Simulation summary

The (110) face of GeTe₂ (germanium ditelluride) (#122) (16.4 Å thick) was studied in HSEsol+SOC, where its calculated direct gap E_g,dir equals 0.698 eV.

Within HSE12+SOC, an ultrathin sheet of BaSbSe₂F (#14) (1 ML) is found to have a calculated direct gap E_g,dir of 2.279 eV.

Within HISS+SOC, a (100)-oriented slab of CsHSe (around 10 Å in thickness, indices relative to the ordered structure's axes, outermost Cs exchanged for Na) is found to have a calculated direct gap E_g,dir of 3.824 eV.

the ZrNbO₄ (110) surface (#109) (4.8 Å thick) was studied in DFT-HSE06 (remark: doubtful), where its calculated direct gap E_g,dir equals 1.385 eV.